Within r2SCAN+rVV10, Fe1 Ge2 Mn3 (Amm2) is found to have a largest atomic moment of 3.57 μB, a magnetisation of 0.00 T, a size of the spin polarisation at Fermi level of 0.00 % and a lead of parallel spins over the best other order of -27 meV per magnetic atom.
C27 Ni1 Si26 (F-43m) was studied in r²SCAN, where its largest atomic moment equals 0.92 μB, its magnetisation equals 0.00 T, its size of the spin polarisation at Fermi level equals 0.00 % and its lead of parallel spins over the best other order equals -43 meV per magnetic atom.
Within r²SCAN, Mo1 Ti2 (I4/mmm) (remark: the magnetic order is undecided) is found to have a largest atomic moment of 0.36 μB, a magnetisation of 0.21 T, a size of the spin polarisation at Fermi level of 8 % and a lead of parallel spins over the best other order of 3 meV per magnetic atom.
Bi5 Hg1 Sr8 (I-4) was studied in r2SCAN+rVV10, where its largest atomic moment equals 0.19 μB, its magnetisation equals 0.02 T and its size of the spin polarisation at Fermi level equals 100 %.
Sc7Ga2Te2 (Imm2) was studied in r2SCAN+rVV10, where its largest atomic moment equals 0.32 μB, its magnetisation equals 0.00 T, its size of the spin polarisation at Fermi level equals 0.00 % and its lead of parallel spins over the best other order equals -5 meV per magnetic atom.
Within r²SCAN, V3CSe (Cmcm) (remark: the magnetic order is undecided) is found to have a largest atomic moment of 0.87 μB, a magnetisation of 0.17 T, a size of the spin polarisation at Fermi level of 19 % and a lead of parallel spins over the best other order of -9 meV per magnetic atom.
Within r2SCAN+rVV10, Ni2 O9 V4 (Cc) is found to have a largest atomic moment of 1.55 μB, a magnetisation of 0.16 T and a lead of parallel spins over the best other order of -43 meV per magnetic atom.
Within r²SCAN, Cu6 O8 Sc1 (Fm-3m) is found to have a largest atomic moment of 0.54 μB, a magnetisation of 0.06 T, a size of the spin polarisation at Fermi level of 3 % and a lead of parallel spins over the best other order of -53 meV per magnetic atom.
Mn4Fe8Ge3Si (C2/m) was studied in r²SCAN (remark: the magnetic order is undecided), where its largest atomic moment equals 2.90 μB, its magnetisation equals 0.00 T and its size of the spin polarisation at Fermi level equals 0.00 %.
Ge1 La1 Ti1 (P4/nmm) was studied in r²SCAN, where its largest atomic moment equals 0.89 μB, its magnetisation equals 0.00 T, its size of the spin polarisation at Fermi level equals 0.00 % and its lead of parallel spins over the best other order equals -30 meV per magnetic atom.
Fe1 Rh2 Se4 (C2/m) was studied in r2SCAN+rVV10, where its largest atomic moment equals 3.21 μB, its magnetisation equals 0.00 T, its size of the spin polarisation at Fermi level equals 0.00 % and its lead of parallel spins over the best other order equals -55 meV per magnetic atom.
Dy2Co2I (P63/mmc) was studied in r²SCAN (remark: 4f moments left out; the magnetic order is undecided), where its largest atomic moment equals 1.65 μB, its magnetisation equals 0.28 T, its size of the spin polarisation at Fermi level equals 19 % and its lead of parallel spins over the best other order equals 3 meV per magnetic atom.
Mo7 O56 P16 Sn1 (P-1) was studied in r2SCAN+U, where its largest atomic moment equals 1.15 μB, its magnetisation equals 0.16 T and its lead of parallel spins over the best other order equals 1 meV per magnetic atom.
Within r²SCAN, Co1 Pt5 (P4/mmm) (remark: the magnetic order is undecided) is found to have a largest atomic moment of 2.27 μB, a magnetisation of 0.50 T, a size of the spin polarisation at Fermi level of 33 % and a lead of parallel spins over the best other order of 8 meV per magnetic atom.
Within r²SCAN, Bi17 O36 W1 Y6 (P1) (remark: the magnetic order is undecided) is found to have a largest atomic moment of 0.10 μB and a magnetisation of 0.01 T.
Within r2SCAN+U+rVV10, Cr8 F48 Mg3 Sb1 (P-1) (remark: the magnetic order is undecided) is found to have a largest atomic moment of 1.32 μB, a magnetisation of 0.18 T, a size of the spin polarisation at Fermi level of 100 % and a lead of parallel spins over the best other order of 1 meV per magnetic atom.
Within r2SCAN+rVV10, Co1 Cr8 F48 Mg3 (P-1) (remark: the magnetic order is undecided) is found to have a largest atomic moment of 3.05 μB, a magnetisation of 0.08 T, a size of the spin polarisation at Fermi level of 100 % and a lead of parallel spins over the best other order of -8 meV per magnetic atom.
Within r2SCAN+U+rVV10, CaMn(C3H2O4)2·4H2O (C2/c) (remark: the magnetic order is undecided) is found to have a largest atomic moment of 4.26 μB, a magnetisation of 0.20 T and a lead of parallel spins over the best other order of 0.0 meV per magnetic atom.
B2 Be3 Mo2 (Cmmm) was studied in r²SCAN, where its largest atomic moment equals 0.08 μB, its magnetisation equals 0.09 T and its size of the spin polarisation at Fermi level equals 6 %.
Ce1 Ni2 Zn1 (P63/mmc) was studied in r²SCAN, where its largest atomic moment equals 0.90 μB, its magnetisation equals 0.00 T, its size of the spin polarisation at Fermi level equals 0.00 % and its lead of parallel spins over the best other order equals -5 meV per magnetic atom.
Gd2 I2 Sn1 (P-3m1) was studied in r2SCAN+rVV10, where its largest atomic moment equals 7.10 μB, its magnetisation equals 0.00 T and its lead of parallel spins over the best other order equals -16 meV per magnetic atom.
As1 Ni1 O3 (P1) was studied in r²SCAN, where its largest atomic moment equals 1.65 μB, its magnetisation equals 0.00 T and its lead of parallel spins over the best other order equals -15 meV per magnetic atom.
Within r2SCAN+U+rVV10, Mo2 O6 V1 (P42/mnm) is found to have a largest atomic moment of 1.13 μB, a magnetisation of 0.59 T, a size of the spin polarisation at Fermi level of 100 % and a lead of parallel spins over the best other order of 17 meV per magnetic atom.
Within r2SCAN+U+rVV10, Mn4 O15 Sr7 (P21/c) is found to have a largest atomic moment of 2.47 μB, a magnetisation of 0.00 T and a lead of parallel spins over the best other order of -28 meV per magnetic atom.